Computed values

With DD-RSH-CAM, we obtain for the point defect Al_{Hf} in monoclinic HfO2 (space group P21/c) (remark: this method missed its lab check) a maximum stable charge state of 1 e and a lowest value of q among the stable charge states of -1 e. Calculations on tricarbonyl(trimethylenemethane)ruthenium adsorbed on bare Pnma-NiSi(010) (b < a, c) (1.13 nm² cell) with transition-state theory on optB88-vdW//r2SCAN+rVV10 (remark: not checked against measurements; a lower, reacted state exists; the adsorbed molecule has a nearly broken bond; the slab has a lower form) yield a kB T² d ln k_des/dT for molecular desorption at 250 °C of 1.55 eV, a log10 of the rate coefficient for molecular desorption in s⁻¹ at 150 °C of 1.0, a log10 of the rate coefficient for molecular desorption in s⁻¹ at 250 °C of 4.6, a log10 of the rate coefficient for molecular desorption in s⁻¹ at 350 °C of 7.0 and a log10 of the rate coefficient for molecular desorption in s⁻¹ at 450 °C of 8.7. Calculations on a freestanding 0.71 nm (0001) film of WC (space group P-6m2) (5 atomic layers, both faces W-terminated, 300 K, current along [11-20], by projection on atomic spheres) with r2SCAN meta-GGA yield a G_layer/G_total (ballistic, layer 1 from the top, W) of 36.6 %, a G_layer/G_total (ballistic, layer 2 from the top, C) of 3.5 % and a G_layer/G_total (ballistic, layer 3 from the top, W) of 19.7 %. Calculations on the aqueous cleavage of the Ti-N bond of Ti(NH2)3-NHTi(NH2)3 (a cluster model of a nitrogen-rich nitride of Ti) by H2O2 (keeping its O-O bond) (3 further explicit waters, etchant at 1 mol/L, a path on which the metal first binds the new group) with ωB97M-V/C-PCM//B3LYP-D4 (remark: this method missed its lab check; in ωB97M-V/SMD it lies below a neighboring minimum, so is no barrier from that side; includes the metal's uptake of water; the metal may hold too few waters; forms with a further bridge, which can be much lower, were left out) yield a Gibbs energy of activation for TS1 measured from the separated reactants (Ti-O formation and H transfer, 25 °C) of -329.4 kJ mol⁻¹. Calculations on the gas-phase dissociative electron attachment e⁻ + Nb(OMe)3 → Nb(OMe)2⁻ + OCH3 with ωB97M-V//ωB97X-D3(BJ) (remark: not checked against measurements) yield a thermodynamic energy threshold E_thr at 0 K of 3.59 eV. With r2SCAN meta-GGA, we obtain for the bound C–vacancy pair, with the vacancy on the Os site, in OsAl (space group Pm-3m) (C next to 2 Al and 3 Os) a QTAIM atomic charge q(C) of -1.48 e and a carbon atomic volume V from Bader partitioning of 10.8 Å³. Calculations on gaseous IrH3 (name: iridium trihydride) with CCSD(T)//ωB97X-D3(BJ) (remark: not checked against measurements) yield an IP_ad of 8.94 eV, an E(neutral) − E(anion) with both at the neutral equilibrium geometry of 0.42 eV, an electron affinity (adiabatic) of 0.84 eV and an anion VDE of 2.40 eV. With HSE06 ΔSCF on r2SCAN+rVV10 geometries, we obtain for a Hf atom (in C2H7HfO2S; bonded to 2 O and S, and to 2 O of the surface) of the adsorbed product of the step O-Hf(OMe)3* + H2S → O-Hf(OMe)2(SH)* + MeOH (earlier: Hf(OMe)4 monomer binds at O-H and loses OMe as MeOH) on α-cristobalite SiO2 (101) with silanol number αOH = 4.9 nm⁻² (single silanols) (coverage 0.61 per nm²) (remark: not checked against measurements; the product may have lower forms; less sure for a transition metal in a compound) a core-level Hf 4f7/2 binding-energy shift (relative to Hf bonded to 4 O in gaseous Hf(OMe)4) of 0.67 eV. With LAK on r2SCAN geometries, we obtain for an O atom (bonded to 4 In at 2.13 to 2.35 Å) in amorphous InGaZnO4 generated with a cooling rate of 270 K/ps (defect-free, quenched sample 6) (remark: such values missed their lab check; a learned potential made the glass) a ¹⁷O quadrupole coupling C_Q (eQV_zz/h) of -2.05 MHz. With r2SCAN+rVV10 on rescaled rev-vdW-DF2 geometries, we obtain for a single silicon solute atom on a substitutional site 3.7 Å below the (110) surface of copper (remark: the same calculation in rev-vdW-DF2 missed its lab check on pure metals) a formation energy of substitutional Si on the Cu site (referenced to the elemental solids) of -0.29 eV. Calculations on Ru at the Σ5 (310)[001] symmetric tilt grain boundary in bcc Mo (1.27 solute atoms per nm²) with DFT (PBEsol) (remark: the same calculation in r2SCAN missed its lab check) yield a segregation energy at the most favorable segregation site, referenced to the lowest-energy bulk Mo site (negative means segregation is favorable) of -0.66 eV. With detailed balance with unit sticking on optB88-vdW//rev-vdW-DF2, we obtain for the CH3OH/Rh(111) adsorption system (remark: the same calculation in rev-vdW-DF2 missed its lab check on binding energies) a log10 of the thermal desorption rate constant k_des in s⁻¹ at 200 °C of 9.2, a log10 of the thermal desorption rate constant k_des in s⁻¹ at 300 °C of 10.3 and a log10 of the thermal desorption rate constant k_des in s⁻¹ at 400 °C of 11.1. With r2SCAN+rVV10, we obtain for B-doped layered hexagonal AlN (12.5% of cation sites, layers held flat) (stress-free, one quasi-random Al42B6N48 cell) a unit-cell volume per cation site of 18.99 Å³ and a c/a ratio of 1.397. Calculations on F at the Mo(110)/TiN(111) coincidence interface with Ti-terminated TiN (one solute atom per 0.98 nm², matched at 14:13 surface cells, rotated by 0.8°, TiN strained by 0.2% and -2.7%) with DFT (PBEsol) (remark: the same calculation in r2SCAN missed its lab check; an idealized interface, with no sites tried inside the TiN) yield a Rice-Wang change in cleavage work per impurity atom (negative when embrittling), impurity left on the Mo side of the cleaved interface of -2.41 eV. With rev-vdW-DF2, we obtain for an isolated Al atom on bare Si(100) with tilted surface dimers in p(2×2) order (remark: the same calculation in r2SCAN+rVV10 missed its lab check on metal adatoms) a ΔE_ads from the free atom (negative = exothermic) of -2.995 eV. Calculations on a freestanding (110)-oriented cubic fluorite CeO2 (Fm-3m) film 9 cation layers thick (bare) with one-shot HSE06 on r2SCAN+rVV10 orbitals and geometries (remark: not checked against measurements; one-shot gaps come out too wide in this compound; the k-mesh can miss a band edge) yield a χ (bulk CBM, two-surface average) of 1.60 eV. With optB88-vdW//rev-vdW-DF2, we obtain for splitting of chemisorbed CH3CHCH into adsorbed CH3CCH and a hydrogen adatom on Al-terminated Al3Ti(110) (remark: the same calculation in rev-vdW-DF2 missed its lab check) an Ea from the adsorbed reactant of 0.66 eV. With r2SCAN+rVV10, we obtain for the band of the skeletal bend at C bonded to two C and N (mixed with the skeletal bend at CH bonded to two C and Ru; the 2nd highest in wavenumber of 3 such; one mode per cell) at the reacting site after the step aniline → NHPh* + H* (aniline dissociates at a bond to H) on bare ruthenium (0001) substrate (1.0 nm² cell) (remark: the product may have lower forms) an assigned motion's contribution to the vibrational band of 31 %. Calculations on the reaction HfCl4 → HfCl3* + Cl* at a full inhibitor layer of butanal (bound by butanal → C4H7O* + ½ H2; 5.6 per nm²) on clean (100)-oriented TiN surface (1.78 nm² cell, gas at 10 Pa) with transition-state theory on optB88-vdW//r2SCAN+rVV10 (remark: not checked against measurements; an unconfirmed saddle; other bonds change too; the product can fall back, so it assumes a further step that takes 1 s; with estimated vibrations) yield a log10(net TOF / s⁻¹) at 150 °C, without competing reactions of 0.3, a log10(net TOF / s⁻¹) at 250 °C, without competing reactions of -2.3 and a log10(net TOF / s⁻¹) at 350 °C, without competing reactions of -4.0. Calculations on Sn-substituted anatase TiO2 (1 Sn on Ti sites per 8 formula units) ((001) film at -2% biaxial strain, space group P-42m, the ideal anatase cell's axes a ≤ b) with DFT-LDA (remark: the same calculation in PBEsol on the r2SCAN+rVV10 structure missed its lab check; its symmetry isn't settled) yield an ion-clamped dielectric constant in the a direction of 6.33, a high-frequency dielectric constant along b of 6.33 and an ε^∞_cc of 5.80. Calculations on aqueous [CaF(H2O)7]⁺ (dodecahedral, singlet) with B3LYP-D4/C-PCM with no outer waters yield a highest vibrational wavenumber in the harmonic approximation of 3854 cm⁻¹. Calculations on gaseous AuF3 (name: gold trifluoride) with ωB97M-V//ωB97X-D3(BJ) yield a ground-state multiplicity of 1. With r2SCAN meta-GGA, we obtain for polar orthorhombic (Pca21) ZrO2 with Ge on 6.25% of the cation sites (clamped to the polar phase's (001) plane at 0% biaxial strain, in its own lowest orientation, one quasi-random Zr30Ge2O64 cell) (remark: not checked against measurements) a ΔE relative to the polar Pca2_1 film of 0.0 meV per formula unit. Calculations on SiMeCl3 adsorbed on bare α-Al2O3(0001) (coverage 0.73 per nm², intact) with ωB97M-V//r2SCAN+rVV10 (remark: not checked against measurements; at best metastable, as a reacted form is lower in r2SCAN+rVV10) yield an adsorption energy E_ads (negative = exothermic) of -0.94 eV. With HSE06-D3(BJ)//r2SCAN+rVV10 with a ωB97M-V cluster correction, we obtain for the reaction SiCl3* + H* → SiCl2* + HCl(g) (elimination from an adsorbed fragment; the group's Cl leaves with the other site's H, and its Si atom bonds to that site) at neighbouring atoms of two dimers in one row (Ge-SiCl3 and Ge-H) on otherwise H-covered Si(001)-2×1 (2.36 nm² cell) (remark: not checked against measurements) a reaction energy with products at infinite separation of 2.03 eV, a ΔE(ads. products), pre-desorption reaction energy of 1.83 eV and an E_des (product) of 0.21 eV. With RPBE//rev-vdW-DF2, we obtain for the reaction Co(CH3N(CH3)CH2CHN(CH3)CH3)* → Co* + CH3N(CH3)CH2CHN(CH3)CH3* on Al/Co-terminated CoAl(110) (remark: this method puts whole depositions too far uphill; may include the slab's own magnetism; the program warned about an electronic state) a reaction energy with each species adsorbed separately of 0.48 eV. Calculations on an O vacancy near the interface of SiO2 on Si0.75Ge0.25(110) strained to Si (5.5 Å into the amorphous SiO2 from interface 2, at a site bonded to 2 Si) with HSE06 hybrid DFT (remark: one site in one model; shallow levels aren't counted) yield a lowest-energy charge state over the entire Si0.75Ge0.25 bandgap of 0.00 e. Calculations on gaseous Se(iPr)Cl (name: chloro(isopropyl)selenium) with ωB97M-V//ωB97X-D3(BJ) yield a Se 4p weight in the excess-electron MO of the relaxed anion of 66 %, a Cl 3p weight in the excess-electron MO of the relaxed anion of 29 % and an RMS orbital radius of the additional electron in the relaxed negative ion of 2.0 Å. Calculations on a Ga atom (bonded to 5 O at 1.86 to 2.30 Å) in a-InGaO (In:Ga = 2:1) (defect-free, quenched sample 1) with LAK on r2SCAN geometries (remark: such values missed their lab check; a learned potential made the glass) yield a ⁷¹Ga C_Q of -22.4 MHz. With r2SCAN-D4/SMD//B3LYP-D4 with no outer waters and a literature proton hydration energy, we obtain for H⁺ release from [Ru(C2H8N2)(H2O)4]³⁺ to form [Ru(C2H8N2)(OH)(H2O)3]²⁺ in aqueous solution (ligand, in any protonation state: ethylenediamine) (remark: the same calculation in ωB97M-V/SMD missed its lab check; the method's mean absolute error on like measurements is 4.0 log units) an ionisation constant pKa at 25 °C of -4.9. With PBEsol (partly with r2SCAN force constants) + Boltzmann transport (3- and 4-phonon and isotope scattering), we obtain for 4H-SiC (4H polytype, 300 K, relaxation-time approximation) a Λph at 10% cumulative κph of 76 nm, a Λph at 50% cumulative κph of 940 nm and a Λph at 90% cumulative κph of 8200 nm. With r2SCAN meta-GGA, we obtain for an O atom (bonded to 1 In, 1 Ga and 1 Zn; to 1 In, 1 Ga and 2 Zn without the defect; 1.77 Å from the defect) at interstitial H (charge +1; as a hydroxyl; nearest metals Ga at 2.4 Å, Zn at 2.5 Å, Zn at 2.6 Å, Zn at 2.8 Å and Ga at 2.9 Å) in amorphous In-Ga-Zn oxide (In:Ga:Zn = 1:1:2) (remark: such values missed their lab check; a learned potential made the glass) a ¹⁷O quadrupole coupling C_Q (eQV_zz/h) of 3.12 MHz and an electric field gradient asymmetry parameter of 0.47.